Computed values

a single Co adatom on one layer of pseudomorphic Al on Ru(0001) / PBEsol (remark: not checked against measurements; functionals disagree on its spin; the added element's arrangement is assumed) / adatom migration barrier for hopping in the most favourable direction 0.209 eV